InGaAs2 (I-42d), neutral In vacancy; DFT (r2SCAN); change in total supercell magnetisation on introducing a vacancy: 1.6 μ_B
La3MnW5ReO24 (P1, triclinic); HSEsol; formation energy: -2.48 eV per atom
W16Mo15Ru (Immm, orthorhombic); DFT (r2SCAN); volume: 15.7 A^3/atom
vacancy-ordered double perovskite Cs2TeI6, H interstitial; r2SCAN, against HSE06's band edges; donor level below the CBM: 0.96 eV; min(ET − EV, EC − ET) for the deepest defect level: 0.96 eV; defect formation energy of interstitial hydrogen in the +1 charge state for EF at the top of the valence band: 0.50 eV
MgTi2N3 (P-3m1, trigonal); DFT (r2SCAN); compression modulus: 240 GPa
U3Ni3Bi4 (I-43d, cubic); DFT (r2SCAN); density: 12.75 g cm⁻³; signed distance to the hull of all other phases (positive above): -36 meV atom⁻¹; cohesion energy: 4.30 eV per atom
Ni2TiSb (Fm-3m, cubic); DFT (r2SCAN); formation energy: -0.36 eV per atom
Mg3In2Sn3As8(101) surface (P-42m, tetragonal); r2SCAN+rVV10 (remark: may be polar); E_surf: 0.77 J/m^2
Ca2Zr3Ge4 (P41212, tetragonal); DFT (r2SCAN); mean formation energy of a set of vacancies: 1.84 eV
Zn2BeS3 (Cc), P on S's site; r2SCAN+rVV10, against HSE06's band edges; min(ET − EV, EC − ET) for the deepest defect level: 1.11 eV; acceptor level position above Ev: 1.11 eV; classical barrier for nonradiative carrier capture: 5.49 eV; acceptor-related emission peak energy: 2.85 eV
CaSnSe2 (I41/amd, tetragonal); r2SCAN+rVV10; density: 4.95 g cm⁻³; signed distance to the hull of all other phases (positive above): 40 meV atom⁻¹; cohesion energy: 4.14 eV per atom
CuAl5S8 (P-3m1, trigonal), spin polarization neglected; r2SCAN+rVV10; density: 2.81 g cm⁻³; cohesion energy: 4.57 eV per atom; vs experiment: Cu0.5Al2.5S4 (alloy, spinel, Fd-3m): density = 3.06 g/cm³ (X-ray density)
K2CuBi (Cmcm, orthorhombic); DFT (r2SCAN); shear modulus μ: 8 GPa; E: 21 GPa
Ta3C2 (R-3, rhombohedral); DFT (r2SCAN); magnetic moment: 0.00 μB per atom
Pr2Os3 (Immm), (001) surface; r2SCAN+rVV10; work function φ: 1.92 eV
NaInTe2 (R-3m, rhombohedral); r2SCAN+rVV10; magnetic moment: 0.00 μB per atom
YTcSi2 (Cmcm, orthorhombic); DFT (r2SCAN); magnetic moment: 0.00 μB per atom
SnGeP4N8 (Pc, monoclinic); hybrid DFT (HSE06); calculated minimum direct energy gap: 3.85 eV; calculated band-gap energy (incl. SOC): 3.69 eV
Co4Mn3CrS8 (P-4, tetragonal); r2SCANh; calculated electronic band gap: 1.12 eV
MgCdZn2S4 (P-4m2, tetragonal); DFT (r2SCAN); density: 3.79 g cm⁻³; signed distance to the hull of all other phases (positive above): 26 meV atom⁻¹; cohesion energy: 3.28 eV per atom
LiMgScNb6O11 (P3m1), (11-20) surface; DFT (r2SCAN); E_surf: 1.94 J/m^2
Ta2NbN3 (Cmcm); DFT (r2SCAN); magnetic moment: 0.00 μB per atom
CuHgBeAlTe4 (I-4, tetragonal); r2SCAN+rVV10; static relative permittivity εr screening a point charge: 12.2
V2Si4O13 (C2, monoclinic); r2SCAN+U; volume: 15.5 A^3/atom